Computed values

Compound & Case & Theory & Calculated gap between the filled and empty levels at Γ (in a periodic sheet of 112 atoms) [eV] \\
\hline
one HF molecule on free-standing monolayer h-BN with a triangular 16-atom hole (ten B and six N) whose 12 rim atoms are replaced by O & the relaxed defect's two sides differ, and one is called the upper, in its physisorption well on the way out below & HSE06-D3(BJ) on r²SCAN+rVV10 geometries & 6.06 \\